DFT results

Crystal; Symmetry; System; Theory; Remark; Result
α-Ta2C; -; single rhodium impurity atom; r²SCAN; "it replaces Ta; with a chemical potential of -0.64 eV for the replaced atom"; heat of solution ΔH_sol from the pure element 1.33 eV
WSeS; P-3m1; -; r2SCAN+rVV10; -; cell volume per atom 19.4 Å³ per atom
CuHg2InSe4 (20-1); Cm; terminated by a half layer of Hg over Cu and, on the other side, terminated by a half layer of Hg over Se; r2SCAN+rVV10; -; "surface energy averaged over both terminations 0.33 J/m^2; mean surface stress (fxx + fyy)/2 (tension positive) 0.3 N/m"
LiLa2HO3 (001); Immm; terminated by O over La, from the bulk band edges; HSE06; -; conduction band minimum below the vacuum level 1.62 eV
Sr2Cu(PO4)2; C2/m; (310) surface, ending in 2 O over O; r²SCAN; -; surface energy σ 0.62 J/m^2
Y3Au3Sb4; I-43d; H(i); r2SCAN with HSE06 band edges; -; "trap level Et − Ev (0/+) 0.96 eV; trap depth Ec − Et (0/+) 0.01 eV"
CsLiHgTe2; I-4m2; Cs vacancy; HSE06; -; "trap level Et − Ev (-/0) 0.04 eV; trap depth Ec − Et (-/0) 1.46 eV"
Ba2SrSeO6; Fm-3m; V(O); DD-RSH-CAM; further charges may be stable; "trap level Et − Ev (+/2+) 3.55 eV; trap depth Ec − Et (+/2+) 2.69 eV; trap level Et − Ev (0/+) 3.61 eV; trap depth Ec − Et (0/+) 2.64 eV"